Simulation summary

formula, case, functional, remark, "d33,f along the film normal [pm/V]"
wurtzite-structure GaN with 8.33% of its cation sites occupied by Gd, "(0001) film at -3% biaxial strain, one quasi-random Ga44Gd4N48 cell, single domain", DFT (LDA), the same calculation in r2SCAN+rVV10 missed its lab check, 1.38